DFT results

Task: estimate the r2SCAN meta-GGA result for Bi2Ni4Zr3Sb2 in I-42m, tetragonal.
Answer: electron mass (in the ab plane) 0.81 m_e and electron mass (along c) 0.75 m_e

Task: estimate the r2SCAN meta-GGA result for WPbBa2O6 in C2/m, monoclinic.
Answer: electron mass (at 9° from the normal to the ab plane) 0.56 m_e, electron mass (along b) 0.72 m_e and electron mass (at 9° from a) 0.86 m_e